DFT results

compound	case	theory	remark	slope of the formation energy with tensile biaxial strain in the (110) plane [meV/%]	slope of the formation energy with tensile strain under uniaxial stress along [100] [meV/%]
body-centered cubic niobium	Ge_Nb defect	PBEsol	this method makes the host too soft in shear; this method missed its lab check	20	12